r²SCAN+U gives orthorhombic Sr2Ti2O5 in No. 55 a d ln μ/d ln V of the magnetic moment μ of 0.17 and a bulk modulus (K) of 116 GPa.